Calculated properties

| crystal | symmetry | case | theory | quadrupole coupling eQVzz/h of ¹⁴N [MHz] | net spin on the atom (in its Voronoi cell) [electrons] |
|---|---|---|---|---|---|
| wurtzite AlN | P63mc | Ge on Al's site next to interstitial N, charge +1, spin 1/2, about Cs symmetry, nucleus: N with 1 Ge at 1.84 Å and 3 Al at 1.89 to 1.94 Å, 2.82 Å from the atom with the most spin, mean of 2 alike | r2SCAN on HSE06 geometries | 1.99 | 0.016 |